DFT results

DFT-r2SCAN gives Tl-doped InGaZnO4 (R3m, 11.1% of Zn sites substituted, 1.4×10²¹ cm⁻³) (Ga and Zn on separate crystal planes, periodically arranged neutral dopants, cell fixed to the undoped r2SCAN one, spin-orbit interaction omitted) (remark: not checked against measurements) a ΔEV on doping (host-core aligned) of -0.101 eV, a spectral weight retained by the valence band edge of 92 %, a VBM weight on Tl of 0.7 %, a shift of the conduction band minimum on doping, referenced to the host atomic cores of -0.296 eV, a retained spectral weight at the conduction band minimum (CBM) of 90 % and a Tl-projected weight of the conduction-band edge of 10 %.
RPBE at r2SCAN's lattice predicts that an interstitial hydrogen atom neighboring an interstitial hydrogen atom in ZnTe (space group #216) (charge 0, nearly D2d symmetry, local vibrational mode: the highest of 4, mainly a stretch of H-H) has a harmonic frequency calculated in the 64-atom host supercell with one k-point of 4161 cm-1.
r2SCAN+rVV10 gives the reaction Se-Se + HF → Se-F + H-Se of one molecule with one Se-Se bond in As2Se3 in the amorphous state (one bond, 2.35 Å, low-TS site, attacked Se: 1 Se, 1 As, leaving Se: 1 Se, 1 As, at 92° to the bond) (remark: a learned potential made the glass; the attacked bond doesn't fully break) a zero-point contribution to the energy of reaction (referenced to the isolated molecule and pristine glass) of -0.01 eV.
ωB97M-V//r2SCAN+rVV10 predicts that the reaction Zr(OH)3* + F* + H2O(g) → Zr(OH)4* + HF(g) at the added Zr atom (originally bonded to 6 F) on β-ZrF4(100) plus one ZrF4 formula unit (simulation cell with a 1.54 nm² cross-section parallel to the surface) (remark: not checked against measurements) has a ligand uptake energy (negative = exothermic) of 0.31 eV.
LAK ΔSCF on r2SCAN geometries gives In-Zn-O in the amorphous phase (In:Zn at. ratio 2:1) (undefected host, quenched structure no. 7) (remark: such values missed their lab check; a learned potential made the glass) a change in the average core-level separation Eb(O 1s) − Eb(In 3d) compared with the In2O3 crystal of -0.12 eV and a change in the average core-level separation Eb(O 1s) − Eb(Zn 2p) compared with the ZnO crystal of -0.49 eV.
rev-vdW-DF2 gives solid Pb(C12H28NP2Se2)2 (C12H28NP2Se2 has SMILES CC(C)P(=[Se])(N=P([Se-])(C(C)C)C(C)C)C(C)C) (molecular solid crystallizing in C2/c, primitive cell containing 4 formula units) an average Pb–Se bond length of 2.976 Å, a shortest intermolecular H···H distance of 2.22 Å, a shortest C···H contact between neighbouring molecules of 2.82 Å, a shortest intermolecular C···C distance of 3.46 Å and a shortest Pb···Se contact between neighbouring molecules of 3.46 Å.
optB88-vdW//rev-vdW-DF2 gives Zr(CH3C(CH2)CH3)F3 adsorbed on Al-terminated D023-ZrAl3(110) (remark: the same calculation in rev-vdW-DF2 missed its lab check) a formation energy w.r.t. Zr(s) + CH4(g) + HF(g) + H2(g) of -4.48 eV.
transition-state theory on r2SCAN+rVV10 predicts that an isolated Sn adatom at the B-type step (triangular microfacet) on Au(111) (remark: this method missed its lab check on barriers) has a step-edge diffusion hop rate per path along the lower side of the step at 25 °C of 5.1e+06 s⁻¹, a step-edge diffusion hop rate per path along the lower side of the step at 100 °C of 6.4e+07 s⁻¹, a step-edge diffusion hop rate per path along the lower side of the step at 250 °C of 1.1e+09 s⁻¹ and a step-edge diffusion hop rate per path along the lower side of the step at 400 °C of 5.7e+09 s⁻¹.